DFT results

formula, symmetry, method, remark, enthalpy of formation [eV per atom], measured
monoclinic ordered SbP0.5As1.5Ga, #8, DFT (PBEsol), -, -0.06, -
rhombohedral Mg2Pd2Y3Li, #166, DFT (PBE), -, -0.30, -
polar orthorhombic zirconia, -, DFT-LDA, -, -4.02, ZrO2 (phase not stated): formation enthalpy -1100.6 kJ/mol (298 K)
monoclinic ZrLu4O4Se4, #12, r2SCAN meta-GGA, doubtful: it includes the strain energy of another functional's geometry, -3.03, -